{"compound": "VTiTa2Se8", "space_group": "C2/m", "method": "PBEsol", "density [g/cm³]": 7.346, "mean distance to the nearest neighbour [Å]": 2.506, "lattice constant a [Å]": 11.25, "lattice constant b [Å]": 6.862, "lattice constant c [Å]": 6.398, "β of the conventional cell [°]": 90.68}